Computed values

Compound & Functional & Remark & Result \\
\hline
glassy Ga13Sb28Se59 & r2SCAN with HSE06's shift & a learned potential made the glass; this method failed a lab check: Tauc gap, between like materials & theoretical Tauc gap 1.48 eV \\
amorphous Ge45Ga8Se28S19 & r2SCAN with HSE06's shift & a learned potential made the glass; this method failed a lab check: Tauc gap, between like materials & theoretical Tauc gap 0.892 eV \\
glassy Hf0.58Al0.24Sr0.18O1.7 & r2SCAN with HSE06's shift & a learned potential made the glass & theoretical Tauc gap 5.60 eV; refractive index at 633 nm 1.913 \\
glassy As9Ge16P7Se68 & r2SCAN with HSE06's shift & a learned potential made the glass & refractive index at 1550 nm 2.594 \\
amorphous As25Se44S24Te7 & r2SCAN with HSE06's shift & a learned potential made the glass; this method failed a lab check: Tauc gap, between like materials & theoretical Tauc gap 1.50 eV \\
amorphous Ge18In16Te35S31 & r2SCAN+rVV10 & a learned potential made the glass & density 4.857 g/cm³; Young's modulus 28.0 GPa; mean coordination 3.05; formation energy -0.237 eV/atom \\
glassy As8Ge45Si10Te37 & r2SCAN with HSE06's shift & a learned potential made the glass & refractive index at 1550 nm 4.547 \\
glassy Ga25In18Sb25Te32 & r2SCAN+rVV10 & a learned potential made the glass & density 5.865 g/cm³; Young's modulus 37.3 GPa; mean coordination 3.41; mean bond length 2.798 Å; formation energy -0.166 eV/atom \\
glassy Ta0.73Mg0.27O2.095 & r2SCAN+rVV10 & a learned potential made the glass & density 7.185 g/cm³; Young's modulus 101 GPa; mean coordination of the cations 5.62; mean bond length 1.989 Å; formation energy -3.04 eV/atom \\
amorphous Ge22Te52Se26 & r2SCAN with HSE06's shift & a learned potential made the glass & refractive index at 1550 nm 3.596 \\
glassy Ga0.3In0.29Sn0.29Zn0.12O1.585 & r2SCAN+rVV10 & a learned potential made the glass & density 6.332 g/cm³; Young's modulus 113 GPa; mean coordination of the cations 5.31; mean bond length 2.043 Å; formation energy -1.82 eV/atom \\
glassy Hf0.3Te0.7O2 & r2SCAN with HSE06's shift & a learned potential made the glass & theoretical Tauc gap 3.70 eV; refractive index at 633 nm 2.082 \\
glassy Hf0.54Sc0.25Zr0.21O1.875 & r2SCAN with HSE06's shift & a learned potential made the glass & theoretical Tauc gap 5.38 eV; refractive index at 633 nm 2.124 \\
glassy Nb0.58Si0.35Ti0.07O2.29 & r2SCAN & a learned potential made the glass & static dielectric constant 12.9 \\
amorphous Si oxynitride with 81% N & r2SCAN+rVV10 & a learned potential made the glass & density 2.997 g/cm³; Young's modulus 238 GPa; mean coordination of the cations 4.02; mean bond length 1.725 Å; formation energy -1.38 eV/atom \\
glassy Sn0.57Zr0.24In0.11Ga0.08O1.905 & r2SCAN & a learned potential made the glass & static dielectric constant 16.9 \\